First-principles data

formula	space group	case	functional	electronic DOS in a window of about ±0.4 eV centered on the Fermi energy [states/eV per atom]
BaZnAl₃	I4mm, No. 107	Sn on the Al site (5-fold site), 1-in-15 replacement	HSE06	0.263